Computed values

Compound  Symmetry  Method  Calculated band gap [eV]
orthorhombic Co1 Cr1 Li2 O4  Imma  r2SCANh  3.0
cubic Ge1 O6 Sr2 Tc1  Fm-3m  r²SCAN  1.0
orthorhombic Au1 S1 Tl1  Pmma  HSE  0.2
monoclinic C2 N2 O2 Zn1  C2/m  rev-vdW-DF2  3.5